DFT results

monoclinic ordered Bi2S2.5Te0.5 (C2/m) by PBE+D3(BJ) -> electron effective mass m* 0.19 m_e